r2SCAN+rVV10 gives the reaction HfCp(NMe2)3 → C11H22HfN3* + H* (by C-H scission; HfCp(NMe2)3 = (cyclopentadienyl)tris(dimethylamido)hafnium) at a full inhibitor layer of acetylacetone (enol) (bound by Hacac → C5H7O2* + ½ H2; 2.7 per nm²) on pristine W(110) (1.48 nm² supercell) a net Bader charge of the reacting W atom at the TS of 0.21 e, a net Bader charge of the reacting C atom at the TS of 0.54 e and a net Bader charge of the reacting H atom at the TS of -0.31 e.